DFT results

Within DFT-r2SCAN, a Ga atom (bonded to 4 O; 3.52 Å from the defect) at interstitial H (charge -1; as H on metal; nearest metals In at 1.9 Å, Zn at 1.9 Å, In at 2.3 Å, Ga at 3.1 Å and In at 3.3 Å) in amorphous InGaZnO4 of low density (4.75 g/cm³) (remark: not checked against measurements; a learned potential made the glass; usually not the lowest form at this charge; includes a lasting rearrangement of the glass; without the cell's charged background, about 0.2 eV higher per unit of positive charge; with the core hole its sign may differ) is found to have a ΔE_B(Ga 1s, initial state) with respect to the pristine-film Ga average of -0.36 eV and an initial-state chemical shift of the Ga 1s XPS binding energy from the same atom's defect-free value of -0.10 eV.